HgAu2Ti4N3 (space group R-3m) / r²SCAN / formation energy: -1.27 eV per atom
orthorhombic NaTlCa2S4 (space group No. 65) / r2SCAN+rVV10 / formation energy: -1.58 eV per atom
tetragonal Cs5AuBi2 (space group No. 140) / r2SCAN+rVV10 / formation energy: -0.45 eV per atom
triclinic Co4Ge2P7S3 (space group No. 1) / r²SCAN / formation energy: -0.38 eV per atom
cubic sodium hexafluoroniobate(V) (space group No. 225) / HSE06 / formation energy: -3.28 eV per atom
orthorhombic CsCu2Se3 (space group No. 63) / r²SCAN / formation energy: -0.44 eV per atom
trigonal IrSeBr (space group No. 147) / r2SCAN+D4 / formation energy: -0.34 eV per atom
monoclinic SbBO2F2 (space group No. 9) / r2SCAN+D4 / formation energy: -2.29 eV per atom